Calculations on the N_i⁰ defect in layered hexagonal AlN (48 atoms per supercell) with DFT (PBE) yield a maximum change in position of a host atom of 0.682 Å.
Calculations on the C_i⁰ defect in Be12Pt (space group I4/mmm, no. 139) (52 atoms per supercell) with DFT (PBE) yield a maximum change in position of a host atom of 0.533 Å.
Calculations on the Nb_i⁰ defect in NbO4W (space group P-6m2, no. 187) (24 atoms per supercell) with PBE+D3(BJ) yield a maximum change in position of a host atom of 0.143 Å.
With DFT (PBEsol), we obtain for the As_i⁰ defect in AlAsInP (space group R3m, no. 160) (28 atoms per supercell) a maximum change in position of a host atom of 1.317 Å.